Calculated properties

With GGA-PBEsol, we obtain for Sc5Fe4Ga (P4/mmm) a volume of 15.4 Å3/atom. Calculations on SnAl2C (R-3m) with HISS yield a computed E_g of 0.00 eV. With r²SCAN, we obtain for Ta5Nb3N6 (C2/m) a K_0 of 319 GPa. Calculations on NaHTe (P21/m) with GGA-PBEsol yield an arithmetic mean of the Voigt and Reuss shear moduli of 4.71 GPa, a Hill-averaged Young's modulus of 12.88 GPa, a ν_VRH of 0.368, a polycrystalline longitudinal elastic wave velocity v_l of 2.492 km/s and a transverse elastic wave velocity in the polycrystal of 1.137 km/s.